Computed values

compound; system; functional; remark; result
(001)-oriented SrRuO3/P4mm-BaTiO3/SrRuO3 heterostructure with RuO2-terminated electrodes under short-circuit boundary conditions; 17 cation layers, BaO-terminated, -1% biaxial strain, cubic perovskite SrRuO3 strained to match the film, abrupt interfaces, single domain; r²SCAN+rVV10; "the same calculation in HSE06 missed its lab check; sensitive to spin; a band edge is near the Fermi level in r2SCAN+rVV10, so carriers may spill into the film"; "conduction-band offset from the electrode Fermi level (P away from the interface) 1.18 eV; electron barrier height for polarization directed toward the interface 0.19 eV; hole Schottky barrier height with polarization pointing away from the interface 1.06 eV; hole injection barrier at the electrode to which the polarization points 2.04 eV"
N absorbed interstitially just under the (111) surface of Rh; weakest-bound of 3 N_ads per cell (5.3 nm⁻²) taken to its lowest-energy site with depth between 2.15 and 4.3 Å, the rest remaining N_ads; rev-vdW-DF2; -; "maximum displacement d_max of any host atom in response to all N in the supercell 0.23 Å; E_strain of the host lattice (whole cell, due to all N atoms) 0.96 eV"